DFT results

Within HSE06 hybrid DFT, a regular Si-Si bond with added 2 Cl near the interface of nitrided SiO2 on Si(001) (Si side of interface 1, d = 1.2 Å) (remark: one site in one model) is found to have a net spin moment of the cell at charge +1 of 1 Bohr magnetons and a largest atomic Hirshfeld spin population, on Si, charge state +1 of 0.29 Bohr magnetons.

Within HSE06 hybrid DFT, an O vacancy with added H and OH near the interface of SiO2 on the polar faces of 4H-SiC (depth 0.9 Å in a-SiO2 from interface 1, on Si-face 4H-SiC (0001)) (remark: one site in one model) is found to have a net spin moment of the cell at charge -2 of 0.00 Bohr magnetons.